Simulation summary

HfTa3N6 (P21/m)
functional: DFT-r2SCAN
volume: 10.2 Å³ per atom